Computed values

crystal & space group & functional & colour parameter L* & color coordinate a* & b* value & chroma (C*$_{ab}$) \\
\hline
Ca2Pt4GaAl3 & P-4m2 & r²SCAN & 84 & 0.00 & 8 & 8 \\